Computed values

CsScI3 (P63/mmc) was studied in vdW-DF-cx, where its cell volume per atom equals 39 Å3/atom.

Within rev-vdW-DF2, CdIBr (P3m1) is found to have a cell volume per atom of 32 Å3/atom.